DFT results

ordered LuTa0.5Nb0.5Se4 in P2 | DFT (PBEsol) (remark: doubtful: the cell and its end members may not have kept one structure) | formation energy referenced to the P2/c phases of LuTaSe4 and LuNbSe4 0.062 meV atom⁻¹